| crystal | system | functional | entropy of reaction at 298 K and 1 bar [J/(mol K)] | zero-point energy correction to the reaction enthalpy [kJ/mol] |
|---|---|---|---|---|
| gas-phase proton-transfer reaction SiHCl₃ + H₂O₂ → SiHCl₂OOH + HCl | - | ωB97X-D3(BJ) | -7.8 | -9.3 |
| the gas-phase oxidative addition RhCl(CO)2 + CH3OH → RhH(CH3O)Cl(CO)2 | - | ωB97X-D3(BJ) | -167.5 | -1.6 |
| gas-phase reaction CH3CH2OH + Si(OH)(OSiH3)3 → H2O + Si(OSiH3)3(OCH2CH3) | second reactant: a molecular model of a lone silanol; surface modeled: silica | ωB97X-D3(BJ) | -36.2 | -3.1 |
| gas-phase reaction Mo(N(CH3)2)4 + cyclo[CH2SiH2CH2SiH2] → Mo(CH2SiH2CH2SiH2N(CH3)2)(N(CH3)2)3 | second reactant: a molecular model of a carbosilane ring of two Si; surface modeled: a low-k organosilicate | ωB97X-D3(BJ) | -152.6 | 6.5 |
| the gas-phase ligand exchange Rh(acac)(cod) + Si2H6 → RhH(cod) + CH3C(O)CHC(CH3)OSiH2SiH3 | acac: acetylacetonate, cod: 1,5-cyclooctadiene | ωB97X-D3(BJ) | 40.3 | 0.1 |
| gas-phase silylation reaction Hf(CH₃O)₄ + SiH₄ → Hf(CH₃O)₃(SiH₃) + CH₃OH | - | ωB97X-D3(BJ) | 34.0 | 8.2 |
| metathesis reaction TaBr₅ + AlCl₃ → TaBr₄Cl + AlBrCl₂ in the gas phase | - | ωB97X-D3(BJ) | 16.8 | 0.2 |
| the gas-phase protolysis MoO2Cl2 + (CH3)2NNH2 → MoO2(CH3N(CH3)NH)Cl + HCl | - | ωB97X-D3(BJ) | -32.8 | -10.9 |